[Boltzmann equation in r2SCAN] monoclinic CsMoF4 in P21/c, temperature: 300: mean fractional phonon linewidth ⟨Γ/ω⟩ at room temperature from r²SCAN = 4.4 %, r2SCAN coherence fraction κ_C/(κ_P + κ_C) at room temperature = 39 %
[Boltzmann equation in r2SCAN] hexagonal RaMnO3 in P63/mmc, temperature: 300: mean fractional phonon linewidth ⟨Γ/ω⟩ at room temperature from r²SCAN = 1.5 %, ratio of coherence conductivity κ_c to total lattice thermal conductivity κ_L at room temperature (BTE with the r2SCAN functional) = 0.95 %
[Boltzmann equation in r2SCAN] ZnWN2 in P63mc, temperature: 300: mean fractional phonon linewidth ⟨Γ/ω⟩ at room temperature from r²SCAN = 1.2 %, ratio of coherence conductivity κ_c to total lattice thermal conductivity κ_L at room temperature (BTE with the r2SCAN functional) = 1.56 %
[Boltzmann equation in r2SCAN] monoclinic barium zinc fluoride in P21/c, temperature: 300: mean fractional phonon linewidth ⟨Γ/ω⟩ at room temperature from r²SCAN = 10.0 %
[Boltzmann equation in r2SCAN] orthorhombic Li2Zn3Ge3O4N4 in P2221, temperature: 300: mean fractional phonon linewidth ⟨Γ/ω⟩ at room temperature from r²SCAN = 0.7 %, ratio of coherence conductivity κ_c to total lattice thermal conductivity κ_L at room temperature (BTE with the r2SCAN functional) = 1.62 %
[Boltzmann equation in r2SCAN] cubic calcium nitride in Ia-3: mean fractional phonon linewidth ⟨Γ/ω⟩ at room temperature from r²SCAN = 2.2 %
[Boltzmann equation in r2SCAN] tetragonal Sr3Ta2O8 in I41/a, temperature: 300: mean fractional phonon linewidth ⟨Γ/ω⟩ at room temperature from r²SCAN = 3.1 %, ratio of coherence conductivity κ_c to total lattice thermal conductivity κ_L at room temperature (BTE with the r2SCAN functional) = 30.51 %
[Boltzmann equation in r2SCAN] rhombohedral Ca3HgO4 in R-3, temperature: 300: mean fractional phonon linewidth ⟨Γ/ω⟩ at room temperature from r²SCAN = 3.1 %
[Boltzmann equation in r2SCAN] orthorhombic indium(III) nitride in Pbam, temperature: 300: mean fractional phonon linewidth ⟨Γ/ω⟩ at room temperature from r²SCAN = 0.3 %, ratio of coherence conductivity κ_c to total lattice thermal conductivity κ_L at room temperature (BTE with the r2SCAN functional) = 0.31 %
[Boltzmann equation in r2SCAN] tetragonal CaAg2Sc2V2SiO12 in I41/acd, temperature: 300: mean fractional phonon linewidth ⟨Γ/ω⟩ at room temperature from r²SCAN = 3.9 %, ratio of coherence conductivity κ_c to total lattice thermal conductivity κ_L at room temperature (BTE with the r2SCAN functional) = 59.21 %
[Boltzmann equation in r2SCAN] rhombohedral zirconium(IV) nitride in R-3m, temperature: 300: mean fractional phonon linewidth ⟨Γ/ω⟩ at room temperature from r²SCAN = 15.1 %
[Boltzmann equation in r2SCAN] rhombohedral ordered CeTa1.5Nb1.5S6 in R32, temperature: 300: mean fractional phonon linewidth ⟨Γ/ω⟩ at room temperature from r²SCAN = 0.3 %, ratio of coherence conductivity κ_c to total lattice thermal conductivity κ_L at room temperature (BTE with the r2SCAN functional) = 1.02 %
[Boltzmann equation in r2SCAN] monoclinic Tb4Fe2O9 in P21/c, temperature: 300: mean fractional phonon linewidth ⟨Γ/ω⟩ at room temperature from r²SCAN = 4.1 %, r2SCAN coherence fraction κ_C/(κ_P + κ_C) at room temperature = 28 %